DFT results

YCu2Ge2 (I4/mmm, No. 139), face: (0 0 1) | r²SCAN | area-averaged γ of the equilibrium crystal shape (ECS): 1.13 J/m2 | percentage of total facet area from the dominant form in the equilibrium morphology: 70 % | Wulff shape flatness: 1.37 | elongation of the equilibrium morphology: 1 | degree of sphericity of the equilibrium crystal habit: 0.90 | E_form (5 nm NP): -0.395 eV atom⁻¹
MoO2(100) (P42/mnm)/Y3TaO7(110) (C2221) interface | r²SCAN+rVV10 with HSE06 band edges (remark: this method failed a lab check: a barrier's change between two metals on one substrate) | Ec − EF at the interface: 1.68 eV | EF − Ev at the interface: 3.38 eV
ZnWO4(110) (P2/c)/Mg3P2O8(011) (P21/c) stack | r²SCAN+rVV10 with HSE06 band edges | valence band offset Ev(ZnWO4) − Ev(Mg3P2O8): -0.894 eV | conduction band offset Ec(ZnWO4) − Ec(Mg3P2O8): -3.79 eV
TaRu(101) (P4/mmm)/LaAlO3(11-20) (R-3c) interface | r²SCAN+rVV10 with HSE06 band edges (remark: this method failed a lab check: a barrier's change between two metals on one substrate) | Ec − EF at the interface: 0.941 eV | EF − Ev at the interface: 4.30 eV
junction between GaAs and Al0.5In0.5As (substrate: In0.375Al0.625As(001)) | HSE06 with spin–orbit coupling | conduction band offset Ec(In0.5Al0.5As) − Ec(GaAs): 0.242 eV | valence band offset Ev(GaAs) − Ev(In0.5Al0.5As): 0.370 eV | calculated bandgap of GaAs: 0.856 eV | calculated bandgap of Al0.5In0.5As: 1.47 eV
Pt(110) (Fm-3m) on an AlF3(10-14) (R-3c) substrate, coincidence cell 2 | r²SCAN+rVV10 | smallest cross-interface atomic separation: 2.17 Å | interface dipole: -2.52 eV
Ag(110) (Fm-3m) on a ZrO2(110) (Pca21) substrate, coincidence cell 2 | r²SCAN+rVV10 | smallest cross-interface atomic separation: 2.29 Å | interface dipole: 0.826 eV
LaOCl/SnS2 van der Waals heterostructure | r²SCAN+rVV10 | areal binding energy: 11.1 meV/Å^2 | interlayer distance d: 3.36 Å | interface dipole: -0.0368 eV
Pd(111)/MgAl2O4(001) | r²SCAN+rVV10 with HSE06 band edges | Ec − EF at the interface: 3.94 eV
CdLu electrode on Al2O3 | r²SCAN with HSE06 band edges (remark: a learned potential made the glass; doubtful) | EF − Ev at the interface: 4.93 eV
TiTa3C4 (Pm-3m) | r²SCAN | work of adhesion Wad on Cu(001) (r2SCAN): 1.85 J/m2
Lu3Si5/Ge(001) interface | r²SCAN | interfacial energy per unit area (γ_int): 0.859 J/m2
Ni(111) on Ga2O3(100) (β-gallia structure) | r²SCAN+rVV10 (remark: this method failed a lab check: a work of adhesion's change between two substrates) | work of interfacial separation per unit area: 1.20 J/m2 | work of adhesion (limited to the metal's work of cohesion): 1.20 J/m2 | contact angle θ: 121 °
Pd(111) (Fm-3m)/Sr3V2O8(0001) (R-3m) interface | r²SCAN+rVV10 with HSE06 band edges (remark: this method failed a lab check: a barrier's change between two metals on one substrate) | Ec − EF at the interface: 2.18 eV | EF − Ev at the interface: 3.05 eV
HfIr3(110) (Pm-3m) on a Bi2Te3(0001) (R-3m) substrate | r²SCAN+rVV10 (remark: this method failed a lab check: work of separation) | interface separation energy: 2.81 J/m2
WSi2N4/SiH van der Waals heterostructure | HSE06 with r²SCAN's spin-orbit shift | calculated bandgap of SiH: 2.91 eV | calculated bandgap of WSi2N4: 2.73 eV
WC(11-20) (P-6m2)/Pd3P2S8(0001) (P-3m1) interface | r²SCAN+rVV10 with HSE06 band edges (remark: this method failed a lab check: a barrier's change between two metals on one substrate) | Ec − EF at the interface: 1.10 eV | EF − Ev at the interface: 1.42 eV
Fm-3m Au(111) on Fd-3m Mg2GeO4(111) | r²SCAN+rVV10 (remark: this method failed a lab check: work of separation) | interface separation energy: 1.40 J/m2
Cu2ZnSnS4(100) (I-4) on a SrTiO3(100) (Pm-3m) substrate | r²SCAN+rVV10 | interface separation energy: 0.462 J/m2 | smallest cross-interface atomic separation: 1.67 Å | interface dipole: 0.939 eV
NiSi(001) (Pnma)/Ge4As2Te7(0001) (R-3m) interface | r²SCAN+rVV10 with HSE06 band edges (remark: this method failed a lab check: a barrier's change between two metals on one substrate) | EF − Ev at the interface: 0.0533 eV
ZrRh3(100) (Pm-3m) on a NdSb(100) (Fm-3m) substrate | r²SCAN+rVV10 | interface separation energy: 2.81 J/m2 | smallest cross-interface atomic separation: 2.57 Å | ΔΦ (ZrRh3 relative to NdSb): 0.800 eV
Ag(111) (Fm-3m) on a Sr3Sn2O7(001) (Cmcm) substrate, coincidence cell 2 | r²SCAN+rVV10 | smallest cross-interface atomic separation: 2.19 Å | interface dipole: -0.0508 eV
ZnSe(110) (F-43m) on an Al2TiO5(010) (Cmcm) substrate | r²SCAN+rVV10 | interface separation energy: 0.364 J/m2 | smallest cross-interface atomic separation: 2.07 Å | interface dipole: -0.248 eV
InSb(110) (F-43m) on a BaTiO3(110) (P4mm) substrate | r²SCAN+rVV10 | interface separation energy: 0.630 J/m2 | smallest cross-interface atomic separation: 2.13 Å | interface dipole: 0.672 eV